According to GGA-PBEsol, magnesium incorporated on the iridium sublattice in Cr₃Ir (Pm-3n, cubic) (Mg doping level: 12.5%) has a N(E) within ~0.4 eV of E_F of 1.265 states/eV per atom.

At the SOGGA11 level, Sc₃ZnO (P6₃/m, hexagonal) shows a N(E) within ~0.4 eV of E_F of 0.821 states/eV per atom.

At the r2SCAN+D3(BJ)-ATM level, sulfur incorporated on the carbon sublattice (next to 2 Hf, 3 Ta and 1 V) in HfTa₄VC₄ (P2/m, monoclinic) (site fraction 1/16) shows a N(E) within ~0.4 eV of E_F of 0.355 states/eV per atom.

According to GGA-PBEsol, a neutral vacancy on the platinum sublattice (next to 12 Pt) in MoPt₃ (P4/mmm, tetragonal) (supercell size: 36 atoms) has a N(E) within ~0.4 eV of E_F of 0.855 states/eV per atom.

At the OFR2 level, a neutral vacancy on the molybdenum sublattice (next to 4 Se and 2 Te) in TaMoSe₃Te (Pmm2, orthorhombic) (supercell size: 24 atoms) (remark: doubtful: the cells may differ in a second way, such as a distortion that only some of them made, so their differences needn't come from the stated change) shows a N(E) within ~0.4 eV of E_F of 0.428 states/eV per atom.

At the SCAN level, padmaite (PdBiSe) shows a N(E) within ~0.4 eV of E_F of 0.405 states/eV per atom.

At the r²SCAN level, molybdenum incorporated on the vanadium sublattice (6-fold site) in NbV₂ (P6₃/mmc, hexagonal) (Mo doping level: 12.5%) shows a N(E) within ~0.4 eV of E_F of 0.802 states/eV per atom.

At the r2SCAN+D3(BJ)-ATM level, a neutral vacancy on the aluminum sublattice (9-fold site) in Ca₃Al₄Sn₂ (P31m, trigonal) (supercell size: 54 atoms) shows a N(E) within ~0.4 eV of E_F of 0.360 states/eV per atom.

According to GGA-PBEsol, Cu₂SnTe₃ (Cm, monoclinic) has a N(E) within ~0.4 eV of E_F of 0.242 states/eV per atom.

At the mBEEF level, a neutral vacancy on the lanthanum sublattice (8-fold site) in La₃In₃Ga (P-1, triclinic) (supercell size: 28 atoms) shows a N(E) within ~0.4 eV of E_F of 0.794 states/eV per atom.

At the HISS level, nitrogen incorporated on the carbon sublattice in TiTaAlC (P-6m2, hexagonal) (site fraction 1/8) shows a N(E) within ~0.4 eV of E_F of 0.256 states/eV per atom.

At the r²SCAN level, a neutral Ni-on-Co antisite in FeCo3Ni3 (P63/m) (28-atom cell) shows a N(E) within ~0.4 eV of E_F of 0.654 states/eV per atom, a spin polarization ratio near the Fermi energy of -58.56 %, a total spin moment m_s of the cell of 40.05 Bohr magnetons and a largest on-site spin moment of 3.025 Bohr magnetons.

At the rVV10 level, the neutral tellurium self-interstitial in Zr₃TaSe₇Te (Cm, monoclinic) (supercell size: 36 atoms) shows a N(E) within ~0.4 eV of E_F of 0.313 states/eV per atom.

According to HSE, zirconium incorporated on the hafnium sublattice in MgHfBi (I4/mmm, tetragonal) (site fraction 1/10) has a N(E) within ~0.4 eV of E_F of 0.363 states/eV per atom.

At the r²SCAN level, iridium incorporated on the aluminum sublattice in MoSi2-type Cr₂Al (site fraction 1/9) shows a N(E) within ~0.4 eV of E_F of 0.783 states/eV per atom.

According to GGA-PBEsol, HfTiNi₈ (P4/m, tetragonal) has a N(E) within ~0.4 eV of E_F of 1.185 states/eV per atom, an arithmetic mean of the Voigt and Reuss shear moduli of 67.31 GPa, a Young's modulus (Voigt–Reuss–Hill average) of 182.1 GPa, a maximum zone-centre vibrational frequency of the computational cell of 256.6 cm⁻¹, a mixing enthalpy with respect to I4/m TiNi₄ and I4/m HfNi₄ of 4.656 meV atom⁻¹ and a Voigt-Reuss-Hill Poisson ratio ν_VRH of 0.353.